Computed values

1. CuNCl in C2/m: r²SCAN+D3 ρ 3.41 g/cc, energy relative to competing phases -6 meV/atom
2. NaMgBO3 in C2/c: HSE06 calculated min. direct gap 5.66 eV
3. KCuZrS$_3$ in Cmcm: PBE net magnetization 0.0 μB/atom
4. Ba2SiO3(CO3) in P1: r2SCAN ρ 4.26 g/cc, energy relative to competing phases 22 meV/atom, E$_{coh}$ 6.16 eV/atom
5. Fe$_2$OCl$_4$ in Cmc2$_1$: r²SCAN+U+rVV10 E$_f$ -1.1 eV/atom
6. D022 VPt$_3$(112) surface: r2SCAN electron work function 5.2 eV
7. Dion–Jacobson CsLa$_2$Ti$_2$NbO$_{10}$: PBE ρ 5.18 g/cc, energy relative to competing phases 50 meV/atom, E$_{coh}$ 6.65 eV/atom
8. CsRbAu$_2$ in Amm2: PBE ρ 6.34 g/cc, energy relative to competing phases -15 meV/atom, E$_{coh}$ 2.21 eV/atom
9. rubidium hexafluorotungstate(V) (RbWF$_6$) in R$\bar{3}$m: PBE largest site-resolved magnetic moment 0.43 μB, μ_0M_s 0.08 T, lowest energy among non-FM spin configurations, referenced to FM 0.0 meV per magnetic atom
10. FeAmO$_3$ in Pnma: r²SCAN+U ρ 9.75 g/cc, energy relative to competing phases 16 meV/atom
11. Cu$_2$Zn$_2$Al$_4$Te$_9$ in C2: r²SCAN+rVV10 E$_f$ -0.5 eV/atom
12. MgV2O3 in P63/mmc: r²SCAN+U E$_f$ -2.4 eV/atom
13. BaMnO$_2$ in P3$_1$21: PBE E$_f$ -2.0 eV/atom
14. HfCrC in P4/nmm: r2SCAN modulus of rigidity 146 GPa, modulus of elasticity 337 GPa
15. sodium silanide (NaSiH$_3$) in R3m: PBE ρ 0.97 g/cc, E$_{coh}$ 2.51 eV/atom
16. Cs5GdSe4 in Pmmn: PBE average volume per atom 51 Å3/atom